197Au Mössbauer spectroscopy of AuAg<sub>2</sub>CsS<sub>2</sub> [C2/m] was studied in r²SCAN+rVV10, where its Au quadrupole splitting equals -5.26 mm/s, its electric field gradient V<sub>zz</sub> at Au equals -49.5 ×10²¹ V/m² and its Au-site field-gradient asymmetry parameter equals 0.08.